DFT results

When the cleavage of CH3 from Si(CH3)2(OC(CF3)(CHC(CF3)(O))) to form Si(CH3)(OC(CF3)(CHC(CF3)(O))) on Ir(111) (reactant and both products adsorbed) is calculated with rev-vdW-DF2 (remark: this method missed its lab check), the E_TS − E_IS, with the adsorbed reactant as initial state is 0.38 eV.

We ran transition-state theory on rev-vdW-DF2//r²SCAN+rVV10 on the reaction AsH3(g) → AsH2* + H* (dissociative adsorption) at the two atoms of one dimer (bare Si and bare Si) on clean Si(001)-2×1 with a single Ge atom immediately beneath the site (2.36 nm² cell) (remark: r2SCAN+rVV10 missed its lab check on barriers) and found that its base-10 logarithm of the per-site rate (s⁻¹, per free site) of barrier crossing from the gas at 1 Torr and 400 °C is 4.3, its base-10 logarithm of the per-site rate (s⁻¹, per free site) of barrier crossing from the gas at 1 Torr and 600 °C is 4.0, its base-10 logarithm of the per-site rate (s⁻¹, per free site) of barrier crossing from the gas at 1 Torr and 800 °C is 3.7, its base-10 logarithm of the per-site rate (s⁻¹, per free site) of barrier crossing from the gas at 1 Torr and 1000 °C is 3.6, its log10 of the rate coefficient in s⁻¹ for crossing the barrier out of the adsorbed state at 400 °C is 8.9 and its log10 of the rate coefficient in s⁻¹ for crossing the barrier out of the adsorbed state at 600 °C is 9.8.

We ran hybrid DFT (HSE06) on nitrogen incorporated in place of oxygen in an amorphous In-Ga-O network (In-to-Ga ratio of 1 to 2) (at an O site originally bonded to Ga at 1.93 Å, Ga at 1.95 Å, Ga at 1.97 Å, In at 2.15 Å) (remark: a learned potential made the glass; not checked against measurements, and a related check on crystals missed; one site in one model; may include the glass's own relaxation; includes a lasting rearrangement of the glass) and found that its (+1/−1) defect level above the top of the valence band is 2.21 eV.

When aqueous [Co(CH2N5)(OH)(H2O)3] (trigonal bipyramidal, quartet, ligand bound by 1 ring N; ligand, in any protonation state: 5-aminotetrazolate) is calculated with ωB97M-V/SMD//B3LYP-D4 with no outer waters, the HOMO energy is -9.338 eV, the LUMO energy (may be a diffuse state) is 0.670 eV, the implicit solvation energy is -157.5 kJ mol⁻¹ and the magnitude of the dipole moment is 8.03 D.

When gaseous AuO (name: gold monoxide) is calculated with CCSD(T)//ωB97X-D3(BJ) (remark: not checked against measurements), the VIE is 9.95 eV, the first adiabatic ionization energy is 9.97 eV, the VEA is 2.44 eV, the adiabatic EA is 2.46 eV and the vertical detachment energy of the anion is 2.43 eV.

When the gas-phase reaction InCl2(NHiPr) → InCl2 + NHiPr is calculated with a collision-limit estimate on ωB97M-V//PBE0-D3(BJ) (remark: not checked against measurements), the common logarithm of an upper bound on the high-pressure-limit rate constant in s⁻¹ at 200 °C is -9.6, the common logarithm of an upper bound on the high-pressure-limit rate constant in s⁻¹ at 300 °C is -4.4 and the common logarithm of an upper bound on the high-pressure-limit rate constant in s⁻¹ at 400 °C is -0.8.

We ran DFT (r2SCAN) on an O vacancy with added H near the interface of SiO2 on 4H-SiC(11-20) (0.6 Å into the amorphous SiO2 from interface 1) (remark: one site in one model; the passivant doesn't stay bonded at the defect; not checked against measurements) and found that its energy released on binding a free H atom, with the defect in charge state +1 both before and after is 3.35 eV, its energy released on binding a free H atom, with the defect in charge state 0 both before and after is 2.17 eV, its binding energy relative to an isolated H atom (positive if bound) with the Fermi level at the 4H-SiC valence band maximum is 3.26 eV, its hydrogen binding energy referenced to the isolated atom (Fermi energy at the center of the 4H-SiC bandgap, positive if favorable) is 2.17 eV and its E_b vs. free H atom (E_F = E_c of 4H-SiC, > 0 if bound) is 3.47 eV.

When the loss of one H atom from adsorbed CNH to the Rh(111) surface, leaving CN* and H* is calculated with rev-vdW-DF2 (remark: this method missed its lab check), the E_TS − E_IS, with the adsorbed reactant as initial state is 1.08 eV.